Simulation summary

| Crystal | Symmetry | Case | Method | Remark | Result | expt. |
|---|---|---|---|---|---|---|
| Tb₂CaS₄ | No. 122 | - | r²SCAN | - | formation energy -2.40 eV per atom | - |
| Au₂Co₂WTa₂ | No. 139 | - | r²SCAN | - | largest atomic moment 1.59 μB; magnetisation 0.00 T; size of the spin polarisation at Fermi level 0.00 %; lead of parallel spins over the best other order -34 meV per magnetic atom | - |
| Be₂ZnSe₃ | No. 9 | - | r²SCAN | - | net magnetic moment 0.00 μB per atom | - |
| Al₁₁Cu₁₀SiO₂₃F | No. 6 | - | r²SCAN+U+rVV10 | - | bulk modulus 132 GPa | - |
| NdAlO₃ (neodymium aluminum oxide) | No. 167 | - | r²SCAN, without spin-orbit coupling, over all directions | - | mean electron effective mass 0.87 electron masses | - |
| RbCsC₂O₄ (100) surface | No. 14 | - | r²SCAN+rVV10 | - | surface energy 0.32 J/m² | - |
| Ca3Cd2As2Se2 | R-3m | - | DD-RSH-CAM with spin-orbit coupling | - | calculated excess of the least direct gap over the band gap by DD-RSH-CAM 0.00 eV | - |
| ordered WSe₀.₅S₁.₅ | No. 64 | - | r²SCAN+rVV10 | - | net magnetic moment 0.00 μB per atom | - |
| H₄Si₃O₄ | No. 14 | - | HSE06 | - | calculated least direct gap 7.49 eV | - |
| Si₂O₃ (disilicon trioxide) | No. 167 | - | derived from HSE06, and from the study of self-trapping (r²SCAN, with the carrier's self-interaction removed), with any spin-orbit correction | - | calculated band gap, with any spin-orbit shift, less the depth of the self-trapped hole's level 4.15 eV | - |
| PdP4F12 | I-43m | - | r²SCAN+rVV10 | - | volume 15.4 Å³ per atom | - |
| ScCaO₂ (01-12) surface | No. 166 | - | r²SCAN | - | surface energy 0.75 J/m² | - |
| PtMnCa₂Si₂O₁₀ | No. 13 | V_O× defect | r²SCAN | - | change of the net moment by a vacancy 0.00 μB | - |
| InNb₄B₆S₂ | No. 187 | - | r²SCAN | - | net magnetic moment 0.00 μB per atom | - |
| Sc2NiAl8 | P4/mmm | - | r²SCAN | - | formation energy -0.50 eV per atom | - |
| MgGa2O4 | P4122 | - | HSE06 | - | calculated least direct gap 4.90 eV; calculated band gap with spin-orbit coupling 4.76 eV; density 5.35 g/cm³; energy above competing phases -42 meV/atom | MgGa2O4 (spinel, Fd-3m): density 5.298 g/cm³ (X-ray density) |
| TeO2 | P41212 | (100) surface | r²SCAN+rVV10 | perhaps lowered by a distortion | surface energy 0.54 J/m² | - |
| WTl₂O₆ | No. 150 | element: O, face: (1 0 1) | r²SCAN | - | energy of a vacancy of O in a face -0.85 eV | - |
| K2MgPd3S2 | P-3m1 | - | HSE06 | - | calculated least direct gap 0.47 eV; calculated band gap with spin-orbit coupling 0.45 eV | - |
| Bi₂Zr₃N₂ (0001) surface | No. 166 | - | r²SCAN | - | surface energy 0.06 J/m² | - |
| Li₆O₂Te | No. 69 | NSP calculation | HSE06 | - | formation energy -1.55 eV per atom | - |
| beta1-ZnNi | - | - | r²SCAN | - | density 8.91 g/cm³; cohesive energy 3.32 eV/atom; states at Fermi level 0.272 per eV per atom | - |
| Pt₅ScSi (113) surface | No. 123 | - | GGA-PBEsol | - | surface energy 2.14 J/m² | - |
| Cu₃CsO₄ | No. 123 | - | r²SCAN+U+rVV10 | - | density 4.61 g/cm³; energy above competing phases 67 meV/atom | - |